Within r2SCAN meta-GGA, BMgPdPt₂ (space group P4/mmm) is found to have a colour CIELAB (L*) of 82, a colour CIELAB (a*) of -4, a colour CIELAB (b*) of 5 and a colour CIELAB (C*) of 6.

GaMnPt₆ (space group P4/mmm) was studied in r2SCAN meta-GGA, where its colour CIELAB (L*) equals 81, its colour CIELAB (a*) equals 2, its colour CIELAB (b*) equals -3 and its colour CIELAB (C*) equals 4.

MgPd₂Pt (space group Fm3̄m) was studied in r2SCAN meta-GGA, where its colour CIELAB (L*) equals 81, its colour CIELAB (a*) equals -5, its colour CIELAB (b*) equals 3 and its colour CIELAB (C*) equals 6.

Within r2SCAN meta-GGA, GeMg₅Rh₆ (space group Immm) is found to have a colour CIELAB (L*) of 78, a colour CIELAB (a*) of 4, a colour CIELAB (b*) of 3 and a colour CIELAB (C*) of 5.

SrPtAl2 (space group Cmcm) was studied in r2SCAN meta-GGA, where its colour CIELAB (L*) equals 76, its colour CIELAB (a*) equals 3, its colour CIELAB (b*) equals 12 and its colour CIELAB (C*) equals 12.

AlCu₂Y₄Zn (space group R3̄m) was studied in r2SCAN meta-GGA, where its colour CIELAB (L*) equals 73, its colour CIELAB (a*) equals 1, its colour CIELAB (b*) equals 4 and its colour CIELAB (C*) equals 4.

RuZr₃ (space group P4/mmm) was studied in r2SCAN meta-GGA, where its colour CIELAB (L*) equals 79, its colour CIELAB (a*) equals 0.00, its colour CIELAB (b*) equals 0.00 and its colour CIELAB (C*) equals 0.00.

Within r2SCAN meta-GGA, Pt₃RuSi₄Y₂ (space group P4̄m2) is found to have a colour CIELAB (L*) of 75, a colour CIELAB (a*) of 1, a colour CIELAB (b*) of 5 and a colour CIELAB (C*) of 5.

La2Au3Zn (space group Fmmm) was studied in r2SCAN meta-GGA, where its colour CIELAB (L*) equals 82, its colour CIELAB (a*) equals 7, its colour CIELAB (b*) equals 9 and its colour CIELAB (C*) equals 11.

Rh₄Si₃Sr (space group P4/mmm) was studied in r2SCAN meta-GGA, where its colour CIELAB (L*) equals 77, its colour CIELAB (a*) equals 2, its colour CIELAB (b*) equals 4 and its colour CIELAB (C*) equals 5.

AgInZn₆ (space group Pmm2) was studied in r2SCAN meta-GGA, where its colour CIELAB (L*) equals 93, its colour CIELAB (a*) equals -1, its colour CIELAB (b*) equals -1 and its colour CIELAB (C*) equals 1.

Within r2SCAN meta-GGA, InMgRhTi (space group P4mm) is found to have a colour CIELAB (L*) of 77, a colour CIELAB (a*) of 1, a colour CIELAB (b*) of -3 and a colour CIELAB (C*) of 3.

Within r2SCAN meta-GGA, Ge₂Sc₃ (space group R3̄) is found to have a colour CIELAB (L*) of 74, a colour CIELAB (a*) of 1, a colour CIELAB (b*) of 5 and a colour CIELAB (C*) of 5.

Ca₃GaIn₁₂ (space group P4/mmm) was studied in r2SCAN meta-GGA, where its colour CIELAB (L*) equals 94, its colour CIELAB (a*) equals 0.00, its colour CIELAB (b*) equals 2 and its colour CIELAB (C*) equals 2.

AuCa₅Ga₄ (space group P4/mmm) was studied in r2SCAN meta-GGA, where its colour CIELAB (L*) equals 84, its colour CIELAB (a*) equals 1, its colour CIELAB (b*) equals 13 and its colour CIELAB (C*) equals 13.

Cu₂GaSr (space group R3̄m) was studied in r2SCAN meta-GGA, where its colour CIELAB (L*) equals 81, its colour CIELAB (a*) equals 8, its colour CIELAB (b*) equals 8 and its colour CIELAB (C*) equals 12.